antipolar orthorhombic (Pbca) ZrO2 with Ga on 3.12% of the cation sites and Nb on 3.12% of the cation sites (stress-free, one quasi-random Zr30GaNbO64 cell) was studied in HSE06 on r²SCAN+rVV10 geometries (remark: not checked against measurements), where its energy referenced to the polar Pca21 structure equals -0.1 meV per formula unit.

vacancy-compensated Pbcn-HfO2 containing 6.25 at.% Al and 6.25 at.% Sc on a cation basis with 3.12% of its O sites empty (stress-free, one quasi-random Hf28Al2Sc2O62 cell) was studied in PBEsol (remark: not checked against measurements), where its energy referenced to the polar Pca21 structure equals 45.2 meV per formula unit.